Calculations on a periodically ordered alloy containing 1 La_Cu per 16 Cu lattice sites in Cu (Fm-3m, no. 225) (neutral Cu15La cell of symmetry Im-3m, in tension along [110], other stresses relaxed) with RPBE (remark: not checked against measurements; so low a stress is rough, and there may be a later peak; earlier instabilities weren't tested) yield a change in ideal tensile strength relative to the pure host of -68.3 %.